Calculated properties

* Zr₂TaN₃ in Immm: MACE-MPA-0 (machine-learned potential) bulk modulus 286 GPa
* SrCuGe in I41md: PET-MAD-S 1.6 (machine-learned potential) (remark: without LO-TO splitting) highest phonon wavenumber at q = 0 (without LO–TO splitting) 194 cm-1